First-principles data

Q: What does HSE06 give for Cl-site S in Cl2 F1 H1 Sr2 (P4̄m2) (1 out of 16) (remark: doubtful: two programs disagree under PBEsol)?
A: The highest spin moment of any atom is 0.732 Bohr magnetons.

Task: estimate the vdW-DF2 result for the (110) surface of CsClF (I4/mmm) (6.0 Å film).
Answer: calculated E_g 3.37 eV

Q: What does r²SCAN give for the Au5 Cu4 Ga2(001) surface (C2/m) (9.6-Å-thick slab)?
A: The calculated E_g is 0.00 eV.

Task: estimate the GGA-PBEsol result for a neutral O vacancy defect (next to 2 Ge and 1 Si) in ordered Ge₀.₅Si₀.₅O₂ (P4̄2₁m) (24-atom host supercell).
Answer: calculated largest E_g near the Fermi energy 2.774 eV and calculated E_LUMO − E_HOMO 2.774 eV

Q: What does r²SCAN give for a neutral N vacancy defect in a sheet of N2 O6 Pd1 (36-atom host supercell) (remark: doubtful)?
A: The EA is 6.01 eV.

Task: estimate the r²SCAN result for ordered Ta₀.₈₇₅Nb₀.₁₂₅N (C2).
Answer: calculated E_LUMO − E_HOMO 0.000 eV

Q: What does HSEsol give for the (100) surface of Au3Sn4 (C2/m) (7.5 Å film)?
A: The electron work function is 4.44 eV.

Q: What does LDA give for a neutral Y vacancy defect in rock salt yttrium monoselenide (32-atom host supercell)?
A: The density of electronic states g(E) within roughly 0.4 eV on either side of the Fermi level is 0.475 states/eV per atom.

Task: estimate the r²SCAN result for Cs1 Ga1 P1 (Immm).
Answer: density of electronic states g(E) within roughly 0.2 eV on either side of the Fermi level 0.220 states/eV per atom

Task: estimate the GGA-PBEsol result for P-site Sb (site 1 of 6) in As1 Ga3 In4 P6 (R3m) (1 out of 18) (remark: doubtful: it relaxed to a cell whose proportions differ from the given one's by over 8%).
Answer: substitution energy 0.34 eV

Task: estimate the r²SCAN result for Rh3CoRu4 (P2/m).
Answer: crystallographic density D_x 11.98 g/cc, average nearest-neighbor distance ⟨d_NN⟩ 2.643 Å, cell length a 4.612 Å, unit cell dimension b 2.668 Å, c-axis lattice parameter 8.838 Å and β (conventional cell) 100.2 deg

Q: What does HSE06 give for a neutral Ca interstitial in Ca6AgGa5 (Cmmm) (36-atom cell)?
A: The density of electronic states g(E) within roughly 0.4 eV on either side of the Fermi level is 0.401 states/eV per atom.

Q: What does r²SCAN give for Y-site Gd in yttrium disilicide (P6/mmm) (1 out of 8)?
A: The density of electronic states g(E) within roughly 0.4 eV on either side of the Fermi level is 0.511 states/eV per atom, the spin polarization ratio near the Fermi energy is -0.07 %, the total spin magnetic moment of the cell is 7.014 Bohr magnetons and the highest spin moment of any atom is 6.806 Bohr magnetons.

Q: What does M05-2X give for a neutral Sn vacancy defect (4-fold site) in tin sesquiselenide (Cc) (30-atom host supercell)?
A: The calculated largest E_g near the Fermi energy is 3.115 eV and the calculated E_LUMO − E_HOMO is 3.115 eV.

Task: estimate the BLYP result for Rh2B (Pnnm) (remark: doubtful: it includes the strain energy of another functional's geometry).
Answer: formation energy -0.21 eV/atom

Task: estimate the HSE06 result for a neutral Mg vacancy defect (site 2 of 5) in Mg15 Sb1 (P6̄m2) (antimony-rich, 48 atoms/cell) (remark: doubtful: it includes the strain energy of another functional's geometry).
Answer: E_f 0.89 eV

Task: estimate the r²SCAN result for Ba2 Ca1 Sr6 (C2/m).
Answer: minimum interatomic distance 4.149 Å

Q: What does r²SCAN give for the Ag1 B1 S2(001) surface (C2/c) (4.6-Å-thick slab)?
A: The EA is 3.73 eV.

Task: estimate the HISS result for the C2 Cr1 Ta1(110) surface (P4/mmm) (6.5-Å-thick slab) (remark: doubtful).
Answer: electron work function 4.52 eV

Task: estimate the r²SCAN+SOC result for W3MoC4 (P-6m2).
Answer: density of electronic states g(E) within roughly 0.2 eV on either side of the Fermi level 0.154 states/eV per atom

Task: estimate the GGA-PBEsol result for In-site Pb (6-fold site) in Cd1 In4 Mg1 O8 (C2/m) (1 out of 8).
Answer: substitution energy 2.13 eV

Q: What does GGA-PBEsol give for Li-site Ni in As1 Cu1 Li2 S4 (I4̄2m) (1 out of 8)?
A: The substitution energy is 1.84 eV.

Q: What does r²SCAN give for the Ca1 Ni1 Rh1 Si2(100) surface (I4̄m2) (7.9-Å-thick slab)?
A: The average nearest-neighbor distance ⟨d_NN⟩ is 2.432 Å, the geometric slab thickness excluding atomic radii is 6.279 Å and the minimum interatomic distance is 2.254 Å.

Q: What does optPBE-vdW give for Cl substituting for Se in a sheet of PtSe2 (12.5% Cl) (remark: doubtful)?
A: The electron work function is 4.92 eV.

Q: What does PET-OMat-S (machine-learned potential) give for the P1 S2 Y3(101̄0) surface (P3̄m1) (13.5-Å-thick slab)?
A: The surface energy is 1.11 J/m2.

Task: estimate the r²SCAN result for the Cu1 O3 Y1(100) surface (Pnma) (9.3-Å-thick slab).
Answer: E_vac − E_VBM 6.07 eV

Q: What does GGA-PBEsol give for Ac4Cu4O4SeS3 (I4mm)?
A: The hole eff. mass (directional harmonic avg.) is 0.630 mₑ.

Q: What does HSE06 give for indium(II) sulfide (Pnnm)?
A: The calculated largest E_g near the Fermi energy is 2.526 eV and the calculated E_LUMO − E_HOMO is 2.526 eV.
Experiment gives InS (Pnnm) a band gap of 1.9 eV (orthorhombic).

Task: estimate the r²SCAN result for Sb substituting for Se (next to 1 Cd and 3 Hg) in Cd2Hg2Se3Te (P3m1) (1 in 12).
Answer: substitution energy 1.52 eV

Q: What does r²SCAN give for a neutral Ti-on-Sc antisite in Al4 Sc1 Ti2 (I4/mmm) (28-atom host supercell)?
A: The average outward relaxation of the first-neighbor shell around the defect is -0.066 Å and the largest host-atom relaxation distance is 0.066 Å.

Q: What does N12-SX give for the Be1 Br3 Cs1(010) surface (Cmc2₁) (7.1-Å-thick slab)?
A: The EA is 1.30 eV.

Q: What does r²SCAN+D3(BJ) give for a neutral F vacancy (site 3 of 4) in KHTeOF4 (P21) (32-atom cell, from the pure elements)?
A: The E_f is 4.65 eV.